Calculated properties

formula; space group; system; theory; remark; result
orthorhombic Hf2MoRu3Si3; Amm2; -; r2SCAN+rVV10; -; mean density of states in a window of roughly ±0.2 eV centred on EF 0.558 states/eV per atom
monoclinic ordered Mg0.5Zn0.5O; Cm; -; LDA; -; volume 11.6 Å3/atom
orthorhombic InBAsSb; Pmm2; under biaxial strain of +1% in the (001) plane; GGA-PBEsol; -; "mean density of states in a window of roughly ±0.2 eV centred on EF 0.384 states/eV per atom; average electron speed at the Fermi level 6.900 10⁵ m/s; total energy per atom referenced to zero strain 1.088 meV atom⁻¹; average in-plane stress (tensile positive) 0.531 GPa"
tetragonal AlScTa2O8; I-4; -; MACE-MPA-0 (machine-learned potential); -; "elastic constant C11 361.4 GPa; elastic constant C12 221.8 GPa; elastic constant C13 96.04 GPa; elastic constant C33 215.1 GPa; elastic constant C44 -17.45 GPa"
rhombohedral LiFe6Ge4; R-3m; (0001) in-plane biaxial strain of +1.5%, no out-of-plane cell relaxation; GGA-PBEsol; -; total magnetic moment per atom 0.94 μB per atom
PdNi; P-6m2; +1.5% biaxial strain in the (10-10) plane; SevenNet-l3i5 (machine-learned potential); -; volume 13.6 Å3/atom
rhombohedral Li2SbNbO6; R-3; -; PET-OMat-S (machine-learned potential); -; volume 10.9 Å3/atom
rhombohedral AsMn2SbO6; R3m; -; GGA-PBE; -; heat of formation -1.40 eV per atom
monoclinic ordered W0.5Mo0.5O2; P2_1/c; -; PET-MAD-S 1.6 (machine-learned potential); -; lowest zone-centre optic mode frequency (negative when imaginary) -391.2 1/cm
trigonal In2NP; P3m1; -; AM05; -; heat of formation 0.04 eV per atom
tetragonal PbSi2C3; I-4m2; -; PET-OMat-S (machine-learned potential); without LO-TO splitting; highest optical phonon frequency at Γ 733 1/cm
trigonal LiCuO2; P3m1; under +5.4% shear between [11-20] and [0001]; GGA-PBEsol; -; "mean density of states in a window of roughly ±0.2 eV centred on EF 1.107 states/eV per atom; average electron speed at the Fermi level 1.285 10⁵ m/s"